Computed values

[RPBE] RuAl in Pm-3m, under a constant hydrostatic pressure of 8 GPa, in shear on (110) along [001], other stresses relaxed, stress and strain counted from the hydrostatic state: true shear stress (at 1.4% shear strain) = 1.89 GPa, true shear stress (at 3.5% shear strain) = 4.69 GPa, true shear stress (at 7% shear strain) = 9.07 GPa, true shear stress (at 10.5% shear strain) = 12.8 GPa, true shear stress (at 14% shear strain) = 15.7 GPa, true shear stress (at 17.5% shear strain) = 17.7 GPa
[RPBE] tantalum (Ta) in Im-3m, fully relaxed (110)[001] shear deformation: true shear stress (at 1.4% shear strain) = 1.00 GPa, true shear stress (at 3.5% shear strain) = 2.50 GPa, true shear stress (at 7% shear strain) = 4.60 GPa, true shear stress (at 10.5% shear strain) = 6.08 GPa, true shear stress (at 14% shear strain) = 8.02 GPa
[r2SCAN] gold (Au) in Fm-3m, fully relaxed (110)[1-10] shear deformation (remark: so low a stress is rough, and there may be a later peak): true shear stress (at 1.4% shear strain) = 0.14 GPa, true shear stress (at 3.5% shear strain) = 0.35 GPa, true shear stress (at 7% shear strain) = 0.61 GPa, true shear stress (at 10.5% shear strain) = 0.73 GPa, true shear stress (at 12.2% shear strain) = 0.76 GPa, true shear stress (at 14% shear strain) = 0.77 GPa
[r2SCAN] gallium oxide (Ga2O3) in C2/m, isostructural with β-Ga2O3, a > c > b, 104° between a and c, shear plane (100), shear direction [00-1], remaining stresses relaxed: true shear stress (at 21% shear strain) = 15.5 GPa, true shear stress (at 21.9% shear strain) = 15.2 GPa
[RPBE] Si in Fd-3m, ordered alloy with Sn on 1 of 8 Si sites, neutral Si7Sn cell of symmetry P-43m, in shear on (111) along [11-2], other stresses relaxed: true shear stress (at 21% shear strain) = 5.89 GPa, true shear stress (at 24.5% shear strain) = 6.09 GPa, true shear stress (at 28% shear strain) = 6.18 GPa, true shear stress (at 31.5% shear strain) = 6.00 GPa
[RPBE] platinum (Pt) in Fm-3m, fully relaxed (111)[-1-12] shear deformation (remark: sensitive to the electronic smearing; past the first instability in r2SCAN): true shear stress (at 21% shear strain) = 3.99 GPa
[RPBE] indium phosphide (InP) in F-43m, shear plane (111), shear direction [11-2], isotropic tension held at 2 GPa, remaining stresses relaxed, with the hydrostatically expanded crystal as the stress and strain reference: true shear stress (at 1.4% shear strain) = 0.33 GPa, true shear stress (at 3.5% shear strain) = 0.81 GPa, true shear stress (at 7% shear strain) = 1.54 GPa, true shear stress (at 10.5% shear strain) = 2.17 GPa, true shear stress (at 14% shear strain) = 2.72 GPa, true shear stress (at 17.5% shear strain) = 3.19 GPa
[r2SCAN] silicon nitride (Si3N4) in P6_3/m, isostructural with β-Si3N4, shear plane (01-10), shear direction [2-1-10], remaining stresses relaxed: true shear stress (at 19.2% shear strain) = 21.6 GPa, true shear stress (at 20.1% shear strain) = 21.6 GPa
[RPBE] carbon (C) in Fd-3m, fully relaxed (111)[-1-12] shear deformation: true shear stress (at 1.4% shear strain) = 6.84 GPa, true shear stress (at 3.5% shear strain) = 17.3 GPa, true shear stress (at 7% shear strain) = 35.4 GPa, true shear stress (at 10.5% shear strain) = 53.7 GPa, true shear stress (at 14% shear strain) = 72.0 GPa, true shear stress (at 17.5% shear strain) = 89.6 GPa
[RPBE] aluminum nitride (AlN) in P6_3mc, ordered alloy with Ca substituting for 1 of 8 Al atoms, wurtzite structure, neutral Al7CaN8 cell of symmetry Cm, in shear on (10-10) along [-12-10], other stresses relaxed (remark: the structure may change to another form before the highest stress; the cell distorts with no load, and only one orientation of that was followed): true shear stress (at 16.2% shear strain) = 10.1 GPa, true shear stress (at 16.6% shear strain) = 10.2 GPa, true shear stress (at 17.5% shear strain) = 10.5 GPa, true shear stress (at 21% shear strain) = 11.3 GPa, true shear stress (at 24.5% shear strain) = 11.0 GPa
[PBEsol] gallium nitride (GaN) in P6_3mc, ordered alloy with Cd substituting for 1 of 8 Ga atoms, B4 parent lattice, cell formula Ga7CdN8, cell symmetry P3m1, total charge 0, shear plane (10-10), shear direction [-12-10], all other stresses zero: true shear stress (at 1.4% shear strain) = 1.05 GPa, true shear stress (at 3.5% shear strain) = 2.62 GPa, true shear stress (at 7% shear strain) = 5.20 GPa, true shear stress (at 10.5% shear strain) = 7.72 GPa, true shear stress (at 14% shear strain) = 10.1 GPa, true shear stress (at 17.5% shear strain) = 12.2 GPa
[RPBE] GaAs in F-43m, in shear on (111) along [11-2], other stresses relaxed: true shear stress (at 1.4% shear strain) = 0.45 GPa, true shear stress (at 3.5% shear strain) = 1.09 GPa, true shear stress (at 7% shear strain) = 2.06 GPa, true shear stress (at 10.5% shear strain) = 2.90 GPa, true shear stress (at 14% shear strain) = 3.60 GPa, true shear stress (at 17.5% shear strain) = 4.19 GPa
[r2SCAN] zirconium diboride (ZrB2) in P6/mmm, AlB2-type phase, under pure shear stress on (0001) along [2-1-10] (remark: past the first instability in r2SCAN): true shear stress (at 24.5% shear strain) = 41.9 GPa, true shear stress (at 28% shear strain) = 42.6 GPa, true shear stress (at 31.5% shear strain) = 41.9 GPa, true shear stress (at 35% shear strain) = 40.1 GPa
[r2SCAN] titanium nitride (TiN) in Fm-3m, fully relaxed (110)[1-10] shear deformation (remark: past the first instability in r2SCAN): true shear stress (at 14% shear strain) = 27.8 GPa, true shear stress (at 17.5% shear strain) = 30.2 GPa, true shear stress (at 21% shear strain) = 30.6 GPa, true shear stress (at 24.5% shear strain) = 29.9 GPa
[r2SCAN] tungsten (W) in Im-3m, fully relaxed (112)[11-1] shear deformation: true shear stress (at 21% shear strain) = 22.4 GPa, true shear stress (at 24.5% shear strain) = 24.2 GPa, true shear stress (at 28% shear strain) = 25.8 GPa
[PBEsol] Al in Fm-3m, in shear on (111) along [-1-12], other stresses relaxed (remark: past the first instability in r2SCAN): true shear stress (at 17.5% shear strain) = 4.98 GPa, true shear stress (at 21% shear strain) = 5.29 GPa, true shear stress (at 22.7% shear strain) = 5.30 GPa, true shear stress (at 24.5% shear strain) = 5.28 GPa, true shear stress (at 28% shear strain) = 5.06 GPa
[RPBE] tungsten disilicide (WSi2) in I4/mmm, C11b crystal held at P = −2 GPa (hydrostatic tension) and sheared along [1-11] on (110), stress and strain given as increments from the hydrostatic state, all other stress increments relaxed to zero: true shear stress (at 1.4% shear strain) = 2.50 GPa, true shear stress (at 3.5% shear strain) = 6.18 GPa, true shear stress (at 7% shear strain) = 11.8 GPa, true shear stress (at 10.5% shear strain) = 16.6 GPa, true shear stress (at 14% shear strain) = 20.5 GPa, true shear stress (at 17.5% shear strain) = 23.4 GPa
[RPBE] tantalum nitride (TaN) in P-6m2, WC-type phase, under pure shear stress on (11-22) along [11-2-3]: true shear stress (at 1.4% shear strain) = 3.74 GPa, true shear stress (at 3.5% shear strain) = 9.28 GPa, true shear stress (at 7% shear strain) = 18.2 GPa, true shear stress (at 10.5% shear strain) = 26.5 GPa, true shear stress (at 14% shear strain) = 33.9 GPa, true shear stress (at 17.5% shear strain) = 39.8 GPa
[RPBE] zinc oxide (ZnO) in P6_3mc, wurtzite, (0001)[1-100] shear, all other stress components relaxed: true shear stress (at 1.4% shear strain) = 0.53 GPa, true shear stress (at 3.5% shear strain) = 1.30 GPa, true shear stress (at 7% shear strain) = 2.56 GPa, true shear stress (at 10.5% shear strain) = 3.75 GPa, true shear stress (at 14% shear strain) = 4.84 GPa, true shear stress (at 17.5% shear strain) = 5.82 GPa
[RPBE] La2O3 in P-3m1, A-type structure, in shear on (10-11) along [-12-10], other stresses relaxed (remark: the indices depend on the axes' setting, which may be turned 180° about c from the usual one): true shear stress (at 21% shear strain) = 2.56 GPa, true shear stress (at 24.5% shear strain) = 2.99 GPa, true shear stress (at 28% shear strain) = 3.37 GPa, true shear stress (at 31.5% shear strain) = 3.67 GPa, true shear stress (at 35% shear strain) = 3.84 GPa, true shear stress (at 37% shear strain) = 3.87 GPa
[r2SCAN] SiC in P63mc, 4H polytype, in shear on (10-10) along [-12-10], other stresses relaxed: true shear stress (at 1.4% shear strain) = 2.93 GPa, true shear stress (at 3.5% shear strain) = 7.29 GPa, true shear stress (at 7% shear strain) = 14.3 GPa, true shear stress (at 10.5% shear strain) = 20.8 GPa, true shear stress (at 14% shear strain) = 26.5 GPa, true shear stress (at 17.5% shear strain) = 31.4 GPa
[r2SCAN] germanium (Ge) in Fd-3m, ordered alloy with Si substituting for 1 of 8 Ge atoms, P-43m Ge7Si cell, zero net charge, (111)[11-2] shear deformation with all other strains free to relax: true shear stress (at 35% shear strain) = 6.34 GPa
[r2SCAN] barium titanate (BaTiO3) in P4mm, tetragonal perovskite structure, in shear on (001) along [010], other stresses relaxed (remark: in r2SCAN the structure is unstable, or nearly so, even before it's strained): true shear stress (at 1.4% shear strain) = 0.90 GPa, true shear stress (at 1.92% shear strain) = 1.48 GPa, true shear stress (at 2.4% shear strain) = 2.05 GPa, true shear stress (at 3.5% shear strain) = 3.16 GPa, true shear stress (at 7% shear strain) = 6.49 GPa, true shear stress (at 10.5% shear strain) = 8.97 GPa
[RPBE] molybdenum disilicide (MoSi2) in I4/mmm, C11b crystal, shear plane (001), shear direction [110], cell otherwise free to relax: true shear stress (at 1.4% shear strain) = 2.67 GPa, true shear stress (at 3.5% shear strain) = 6.65 GPa, true shear stress (at 7% shear strain) = 13.0 GPa, true shear stress (at 10.5% shear strain) = 18.7 GPa, true shear stress (at 14% shear strain) = 23.9 GPa, true shear stress (at 17.5% shear strain) = 28.2 GPa
[RPBE] boron arsenide (BAs) in F-43m, fully relaxed (111)[11-2] shear deformation: true shear stress (at 21% shear strain) = 15.6 GPa, true shear stress (at 24.5% shear strain) = 16.5 GPa, true shear stress (at 28% shear strain) = 17.3 GPa, true shear stress (at 31.5% shear strain) = 17.7 GPa, true shear stress (at 35% shear strain) = 18.1 GPa, true shear stress (at 38.5% shear strain) = 18.1 GPa